Simulation summary

Q: What does r2SCAN give for Fe2CrCSn (P4/mmm) (+3% uniaxial strain along [001], other dimensions held) (remark: without LO-TO splitting)?
A: The highest optical phonon frequency at Γ is 596 1/cm.

Q: What does r2SCAN+SOC give for monoclinic Cs₂Mg₂SnTe₄ (#12)?
A: The formation energy per atom is -1.01 eV atom⁻¹.

Q: What does PET-MAD-S 1.6 (machine-learned potential) give for tetragonal CdIn₂SiN₄ (#121) (external pressure of 10 GPa) (remark: without LO-TO splitting)?
A: The highest optical phonon frequency at Γ is 834 1/cm.

Task: estimate the PBEsol result for orthorhombic Zr₃Nb₃Ir₂ (#25).
Answer: density of states N(E) averaged over approximately EF ± 0.2 eV 0.822 states/eV per atom, G_Hill 64.06 GPa, isotropic Young's modulus in the Voigt–Reuss–Hill (VRH) scheme 173.0 GPa, ν_VRH 0.350, polycrystalline P-wave velocity 5.044 km/s and speed of sound (shear waves, polycrystal) 2.423 km/s